formula; case; functional; remark; result
gaseous PH2(NHtBu)⁺; doublet, cation of: (tert-butylamino)phosphine; ωB97X-D3(BJ); -; "P partial atomic charge (Hirshfeld) 0.42 e; stockholder (Hirshfeld) charge on each H atom attached solely to the central P 0.07 e; Hirshfeld charge on the tert-butylamido ligand 0.44 e; integrated spin density on the P atom (Hirshfeld partitioning) 0.45; spin population (Hirshfeld) of each terminal hydrogen attached to the central phosphorus 0.04; Hirshfeld spin population on the tert-butylamido ligand 0.45"
gaseous PH2(SMe)⁻; doublet, anion of: (methanethiolato)phosphine; ωB97X-D3(BJ); the ion is at best metastable; "P partial atomic charge (Hirshfeld) -0.30 e; stockholder (Hirshfeld) charge on each H atom attached solely to the central P -0.05 e; Hirshfeld charge on the methanethiolato ligand -0.59 e; integrated spin density on the P atom (Hirshfeld partitioning) 0.58; spin population (Hirshfeld) of each terminal hydrogen attached to the central phosphorus 0.02; Hirshfeld spin population on the methanethiolato ligand 0.37"
gaseous PCl2; name: phosphorus dichloride; ωB97X-D3(BJ); -; "P partial atomic charge (Hirshfeld) 0.15 e; partial charge per Cl atom (Hirshfeld) -0.08 e; integrated spin density on the P atom (Hirshfeld partitioning) 0.76; Hirshfeld spin density on each chlorine atom 0.12"
gaseous PMe2(NHtBu)⁺; doublet, cation of: (tert-butylamino)dimethylphosphine; ωB97X-D3(BJ); -; "P partial atomic charge (Hirshfeld) 0.42 e; Hirshfeld charge per methyl ligand 0.14 e; Hirshfeld charge on the tert-butylamido ligand 0.30 e; integrated spin density on the P atom (Hirshfeld partitioning) 0.54; Hirshfeld N_α − N_β for each methyl ligand 0.1; Hirshfeld spin population on the tert-butylamido ligand 0.29"
gaseous POF3⁺; doublet, cation of: phosphoryl fluoride; ωB97X-D3(BJ); -; "P partial atomic charge (Hirshfeld) 0.84 e; O partial atomic charge (Hirshfeld) 0.07 e; partial charge per F atom (Hirshfeld) 0.03 e; integrated spin density on the P atom (Hirshfeld partitioning) 0.07; integrated spin density on the O atom (Hirshfeld partitioning) 0.88; Hirshfeld spin density on each fluorine atom 0.01"
gaseous PH2(NEtMe); name: (ethylmethylamino)phosphine; ωB97X-D3(BJ); -; "P partial atomic charge (Hirshfeld) 0.09 e; lowest net charge from Hirshfeld population analysis on any single-atom H ligand of the central P -0.03 e; maximum Hirshfeld charge q of an individual terminal H on the central P atom -0.01 e; net Hirshfeld charge on the ethylmethylamide ligand -0.04 e"
gaseous PH2(NHtBu); name: (tert-butylamino)phosphine; ωB97X-D3(BJ); -; "P partial atomic charge (Hirshfeld) 0.08 e; stockholder (Hirshfeld) charge on each H atom attached solely to the central P -0.03 e; Hirshfeld charge on the tert-butylamido ligand -0.03 e"
gaseous PCl2Br⁺; doublet, cation of: bromodichlorophosphine; ωB97X-D3(BJ); -; "P partial atomic charge (Hirshfeld) 0.41 e; partial charge per Cl atom (Hirshfeld) 0.17 e; Br partial atomic charge (Hirshfeld) 0.24 e; integrated spin density on the P atom (Hirshfeld partitioning) 0.52; Hirshfeld spin density on each chlorine atom 0.14; integrated spin density on the Br atom (Hirshfeld partitioning) 0.19"
gaseous PH2Cl⁻; doublet, anion of: chlorophosphine; ωB97X-D3(BJ); -; "P partial atomic charge (Hirshfeld) -0.23 e; partial charge per H atom (Hirshfeld) -0.04 e; Cl partial atomic charge (Hirshfeld) -0.69 e; integrated spin density on the P atom (Hirshfeld partitioning) 0.75; Hirshfeld spin density on each hydrogen atom 0.03; integrated spin density on the Cl atom (Hirshfeld partitioning) 0.20"
gaseous P(iPr)Cl2⁻; doublet, anion of: dichloro(isopropyl)phosphine; ωB97X-D3(BJ); -; "P partial atomic charge (Hirshfeld) 0.04 e; Hirshfeld charge on the isopropyl group -0.23 e; lowest net atomic charge on Cl from Hirshfeld population analysis -0.45 e; most positive Hirshfeld charge on a single Cl atom -0.36 e; integrated spin density on the P atom (Hirshfeld partitioning) 0.74; Hirshfeld spin population on the isopropyl ligand 0.09"
gaseous PH(NMe2)⁺; singlet, cation of: (dimethylamido)hydridophosphorus; ωB97X-D3(BJ); -; "P partial atomic charge (Hirshfeld) 0.51 e; partial charge (Hirshfeld) of the lone H on central P 0.05 e; net charge on the dimethylamino ligand from Hirshfeld population analysis 0.44 e"
gaseous PCl2(NEt2)⁻; doublet, anion of: dichloro(diethylamino)phosphine; ωB97X-D3(BJ); -; "P partial atomic charge (Hirshfeld) 0.12 e; lowest net atomic charge on Cl from Hirshfeld population analysis -0.47 e; most positive Hirshfeld charge on a single Cl atom -0.46 e; q_Hirshfeld(NEt2) -0.19 e; integrated spin density on the P atom (Hirshfeld partitioning) 0.74; lowest Hirshfeld spin population among the chlorine atoms 0.04"